| crystal | symmetry | case | theory | remark | isotropic hf interaction constant a of ⁶⁹Ga [MHz] | anisotropic part (A∥ − a_iso)/2 of the ⁶⁹Ga hyperfine interaction [MHz] |
|---|---|---|---|---|---|---|
| GaN | - | In_Ga-V_Ga pair, charge -2, spin 1/2, about Cs symmetry, nucleus: Ga with 4 N at 1.90 to 1.97 Å, 1.9 Å from the atom with the most spin, mean of 2 alike | PBEsol on HSE06 geometries | the isotropic part lacks core polarization | -64.7 | 0.11 |
| monoclinic Ga2O3 | - | Sn_Ga-O_i pair, charge 0, spin 1/2, on the Ga site with 6 O at a mean 2.00 Å, about C1 symmetry, nucleus: Ga with 6 O at 1.93 to 2.10 Å, 2.77 Å from the atom with the most spin | r2SCAN on HSE06 geometries | this charge is never the stable one; the isotropic part lacks core polarization; in a test radical the isotropic part was over 25% off the all-electron value | -18.4 | -0.46 |
| GaAs | - | N_As-Se_As pair, charge 0, spin 1/2, about Cs symmetry, nucleus: Ga with 4 As at 2.45 to 2.47 Å, 4.31 Å from the atom with the most spin, mean of 2 alike | HSE06 | this charge is never the stable one; the cell is far too small for this state; rough, as it's sensitive to the k-mesh; the isotropic part lacks core polarization | 192 | 3.32 |
| ZrHfO4 | Pc | Ga_Hf-Ti_Hf pair, polar orthorhombic phase, Hf and Zr in alternate (001) planes, charge 0, spin 1/2, about C1 symmetry, nucleus: Ga with 4 O at 1.90 to 1.97 Å, part of the defect, 2.81 Å from the atom with the most spin | PBEsol on HSE06 geometries | a lower, rearranged state exists; the isotropic part lacks core polarization | -7.64 | 0.40 |